Computed values

Experiment gives Kr (solid, Fm-3m) a band gap of 11.6 eV (single crystal). When cubic krypton (space group Im3̄m, no. 229) is calculated with HSE06+D3, the computed direct band gap is 8.642 eV and the E − E_fcc is 4.28 meV atom⁻¹.